Simulation summary

When the (010) surface of La3Ni4Si2 [C2/m] (8.0-Å-thick slab) is calculated with DFT-HSE06, the N(E) within ~0.2 eV of EF is 0.647 states/eV per atom.
We ran DFT-r2SCAN on the (110) surface of ordered Sr1.5Ca0.5Zn [P4mm] (5.4-Å-thick slab) and found that its N(E) within ~0.2 eV of EF is 1.074 states/eV per atom.
When the (110) surface of AuZnGe [F-43m] (10.7-Å-thick slab) is calculated with DFT-r2SCAN, the N(E) within ~0.2 eV of EF is 0.253 states/eV per atom.
We ran DFT-PBEsol on the (110) surface of CsCl-type LaAg [Pm-3m] (10.6 Å film) and found that its N(E) within ~0.2 eV of EF is 1.120 states/eV per atom.
We ran AM05 on a thin (100)-oriented layer of BaCoSi2 (slab thickness of about 10 Å, indexed in the ordered cell, Ba atoms nearest the surface replaced with Sr) and found that its N(E) within ~0.2 eV of EF is 0.768 states/eV per atom.
We ran DFT-PBEsol on BaSrPdGa [R3m] and found that its N(E) within ~0.2 eV of EF is 0.987 states/eV per atom, its average band velocity magnitude at EF is 3.180 10⁵ m/s, its single-crystal elastic constant C11 is 47.41 GPa, its single-crystal elastic constant C12 is 33.27 GPa, its single-crystal elastic constant C13 is 15.06 GPa and its single-crystal elastic constant C33 is 26.82 GPa.
When the (010) surface of Ag2CuAl2 [Imm2] (5.6-Å-thick slab) is calculated with r2SCAN+SOC, the N(E) within ~0.2 eV of EF is 0.411 states/eV per atom.
We ran DFT-r2SCAN on the (110) surface of VMnFeAl [F-43m] (6.0-Å-thick slab) (remark: doubtful) and found that its N(E) within ~0.2 eV of EF is 0.548 states/eV per atom, its spin polarization near EF is -24.01 % and its max. atomic spin moment ms is 3.564 μ_B.
When the (100) surface of LaRh2SbAs [P4/nmm] (6.6-Å-thick slab) is calculated with vdW-DF-C09, the N(E) within ~0.2 eV of EF is 0.812 states/eV per atom.
We ran DFT-PBEsol on Ir2Cu3 [R-3m] and found that its N(E) within ~0.2 eV of EF is 0.637 states/eV per atom, its G_Hill is 111.8 GPa, its Hill-averaged Young's modulus is 289.9 GPa, its single-crystal elastic constant C11 is 458.9 GPa, its single-crystal elastic constant C12 is 163.3 GPa and its single-crystal elastic constant C13 is 133.7 GPa.
When the (110) surface of L10 CoNi (8.6-Å-thick slab) is calculated with TM, the N(E) within ~0.2 eV of EF is 1.030 states/eV per atom, the spin polarization near EF is -69.95 % and the max. atomic spin moment ms is 1.990 μ_B.
When a (11-20) film of IrRhNi2Al4 (about 8 Å thick ({110} on the underlying cubic axes), with Co for the outermost Al) is calculated with DFT-r2SCAN, the N(E) within ~0.2 eV of EF is 0.673 states/eV per atom, the spin polarization near EF is -39.94 % and the max. atomic spin moment ms is 2.086 μ_B.
We ran SOGGA on a thin (110)-oriented layer of CaYS2 (≈11-Å-thick layer, film plane {100} in the underlying cubic frame, outermost Ca exchanged for Cd) and found that its N(E) within ~0.2 eV of EF is 0.319 states/eV per atom.
We ran DFT-PBEsol on the (10-10) surface of FeIrGa [P-62m] (4.1-Å-thick slab) and found that its N(E) within ~0.2 eV of EF is 1.027 states/eV per atom, its spin polarization near EF is -31.04 % and its max. atomic spin moment ms is 2.849 μ_B.
When the (100) surface of MgTi2Pt2 [P4/mbm] (7.5-Å-thick slab) is calculated with DFT-HSE06, the N(E) within ~0.2 eV of EF is 0.574 states/eV per atom.
When a thin (111)-oriented layer of Cr2Pt6B (ca. 14 Å thick, in the ordered crystal's own setting) is calculated with DFT-HSE06, the N(E) within ~0.2 eV of EF is 0.402 states/eV per atom, the spin polarization near EF is -5.06 % and the max. atomic spin moment ms is 3.712 μ_B.
When the (010) surface of WInO4 [Cmmm] (14.1 Å film) is calculated with r2SCAN+rVV10, the N(E) within ~0.2 eV of EF is 0.471 states/eV per atom.
When the (010) surface of SrLaIr2Ge4 [Amm2] (4.4 Å film) is calculated with optB88-vdW, the N(E) within ~0.2 eV of EF is 0.552 states/eV per atom.
We ran DFT-PBEsol on the (100) surface of TiRh2 [Pnma] (10.5-Å-thick slab) and found that its N(E) within ~0.2 eV of EF is 0.814 states/eV per atom.
We ran vdW-DF on the (101) surface of RuPt5Pd4 [P4/mmm] (10.8-Å-thick slab) (remark: doubtful) and found that its N(E) within ~0.2 eV of EF is 1.783 states/eV per atom.
We ran DFT-r2SCAN on the (101) surface of Sr3Ti2O6 [I4/mmm] (11.5-Å-thick slab) and found that its N(E) within ~0.2 eV of EF is 0.394 states/eV per atom.
We ran HSEsol on the (110) surface of ScPdCuSn [F-43m] (9.1-Å-thick slab) and found that its N(E) within ~0.2 eV of EF is 0.269 states/eV per atom.
When a thin (10-11)-oriented layer of V7Co6 (around 8 angstroms thick, outermost cobalt swapped out for iron) is calculated with DFT-PBEsol (remark: doubtful: the cells may differ in a second way, such as a distortion that only some of them made, so their differences needn't come from the stated change), the N(E) within ~0.2 eV of EF is 1.403 states/eV per atom, the spin polarization near EF is -4.09 % and the max. atomic spin moment ms is 1.873 μ_B.
We ran DFT-r2SCAN on the (11-20) surface of BaCuZn2 [R-3m] (6.4-Å-thick slab) and found that its N(E) within ~0.2 eV of EF is 0.682 states/eV per atom.
When MnAu4Ag [P4/mmm] is calculated with DFT-PBEsol (remark: not the ground state), the N(E) within ~0.2 eV of EF is 0.382 states/eV per atom, the spin polarization near EF is -22.38 % and the max. atomic spin moment ms is 3.997 μ_B.
When the (11-20) surface of Ta3W2Mo [P3m1] (4.6-Å-thick slab) is calculated with r2SCAN+SOC, the N(E) within ~0.2 eV of EF is 1.254 states/eV per atom.
We ran DFT (LDA) on the (001) surface of MoNiB2 [Pnma] (8.9-Å-thick slab) and found that its N(E) within ~0.2 eV of EF is 0.375 states/eV per atom.
When the (101) surface of CaTaGe [P4/nmm] (3.6 Å film) is calculated with DFT-PBEsol, the N(E) within ~0.2 eV of EF is 0.993 states/eV per atom.
We ran DFT-r2SCAN on the (100) surface of Ag2Zn8Ga [C2/m] (6.7-Å-thick slab) and found that its N(E) within ~0.2 eV of EF is 0.257 states/eV per atom.
We ran DFT-PBEsol on Ti3Te [Pm-3m] and found that its N(E) within ~0.2 eV of EF is 1.317 states/eV per atom.
We ran HISS on a (100) film of Ta4W (about 7 Å thick ({210} on the underlying cubic axes), with Mo for the outermost Ta) and found that its N(E) within ~0.2 eV of EF is 0.601 states/eV per atom.
We ran DFT-r2SCAN on the (001) surface of PtAu8 [I4/mmm] (4.1 Å film) and found that its N(E) within ~0.2 eV of EF is 0.314 states/eV per atom.